First-principles data

Within r2SCAN ΔSCF on r2SCAN+rVV10 geometries, an O atom (in a molecule with no bond to the surface; bonded to H and C; accepting 2 H bonds from O, donating an H bond to O) of intact adsorbed EtOH on SiO₂(101) (α-cristobalite, single SiOH: 4.9 nm⁻²) (coverage 0.61 per nm²) (remark: not checked against measurements) is found to have a core-level O 1s binding-energy shift (relative to O bonded to H and C in gaseous EtOH) of 0.15 eV, an initial-state part of the O 1s shift (relative to O bonded to H and C in gaseous EtOH) of 1.43 eV and a final-state (screening) part of the O 1s shift (relative to O bonded to H and C in gaseous EtOH) of -1.28 eV.

An O atom (neighbours In at 2.11 Å (which has 5 O), In at 2.24 Å (6 O), In at 2.25 Å (5 O), In at 2.26 Å (5 O); 3.46 Å from the defect) at interstitial H (charge -1; as H on metal; nearest metals In at 1.9 Å, In at 2.0 Å, In at 2.2 Å, Zn at 2.9 Å and In at 3.5 Å) in non-crystalline In–Ga–Zn oxide with [In]:[Ga]:[Zn] = 5:1:6 was studied in HSE06 ΔSCF on r2SCAN geometries (remark: not checked against measurements; a learned potential made the glass; usually not the lowest form at this charge; includes a lasting rearrangement of the glass; without the cell's charged background, about 0.2 eV higher per unit of positive charge), where its core-level O 1s binding-energy shift (relative to its element's mean in the defect-free film) equals 0.14 eV.